- Ga6P3SbAs2 (Cm): DFT (r2SCAN) calculated bandgap energy 0.6 eV
- tetragonal MnN (manganese mononitride) (I4/mmm): DFT (r2SCAN) magnetic moment 0.0 μ_B/atom
- orthorhombic LuNi4Sn (Cmmm): HSE12 calculated bandgap energy 0.0 eV
- orthorhombic CaCd3O4 (Cmmm): DD-r2SCANH calculated bandgap energy 2.3 eV
- orthorhombic ZrPt (Pmma), using the TiPt cell parameters: DFT-PBEsol calculated bandgap energy 0.0 eV; vs lab value: unstrained ZrPt (Cmcm): band gap = 0 eV (a metal, no gap)
- Ra4AsP3H4 (R3m): DFT-PBEsol (remark: without LO-TO splitting) highest phonon wavenumber at q = 0 (without LO–TO splitting) 2110 cm^-1
- tetragonal Pt3Ni2Au (P4/mmm), P = 7.5 GPa: DFT (r2SCAN) DOS near EF (about ±0.2 eV) 0.818 states/eV per atom, electron spin polarization in an energy window around EF -58.08 %, highest spin magnetic moment among all atomic sites 0.992 μB
- rhombohedral In4GaP2Sb3 (R3m): HISS calculated Eg (direct) 0.378 eV